Computed values

Pd3PtIn4 (R3) by DFT-r2SCAN → elastic constant C11 179 GPa, elastic constant C12 106 GPa, elastic constant C13 108 GPa, elastic constant C33 185 GPa, elastic constant C44 40.2 GPa, elastic constant C14 5.6 GPa
ScAsO3 (C2/c) by DFT-r2SCAN → elastic constant C44 50.3 GPa, elastic constant C55 56.6 GPa, elastic constant C66 36.4 GPa, elastic constant C15 -4.9 GPa, elastic constant C25 12.4 GPa, elastic constant C35 -12.6 GPa
LuTaO4 (P21/c) by DFT-r2SCAN (remark: elastically unstable) → elastic constant C11 215 GPa, elastic constant C12 79.3 GPa, elastic constant C13 70.3 GPa, elastic constant C22 302 GPa, elastic constant C23 87.5 GPa, elastic constant C33 282 GPa
Rh2SnAs (P21/m) by DFT-r2SCAN → elastic constant C11 289 GPa, elastic constant C12 123 GPa, elastic constant C13 117 GPa, elastic constant C22 213 GPa, elastic constant C23 116 GPa, elastic constant C33 202 GPa